DFT results

According to BEEF-vdW, the point defect Mn_Cr in intermetallic CrRh₇ (#225) (1 out of 4) has a DOS near E_F (about ±0.4 eV) of 1.204 states/eV per atom, a spin polarisation near the Fermi level of 15.32 % and a maximum spin magnetic moment on a single atom of 3.547 μB.
At the r2SCAN level, the point defect V_Ta× (next to 12 Fe and 4 Ta) in intermetallic MgTa₃Fe₈ (#156) (periodic cell with 36 atoms) shows a DOS near E_F (about ±0.4 eV) of 0.671 states/eV per atom, a spin polarisation near the Fermi level of -4.20 %, a total magnetization of the cell of 44.75 μB and a maximum spin magnetic moment on a single atom of 2.441 μB.
According to r2SCAN+SOC, the point defect Ag_In (4-fold site) in intermetallic MgLa₂Zn₄In₃ (#21) (1 out of 9) has a DOS near E_F (about ±0.4 eV) of 0.432 states/eV per atom.
At the r2SCAN level, a neutral Sn vacancy (site 2 of 2) in a sheet of HfNbSn2S8 (36-atom cell) shows a DOS near E_F (about ±0.4 eV) of 0.266 states/eV per atom.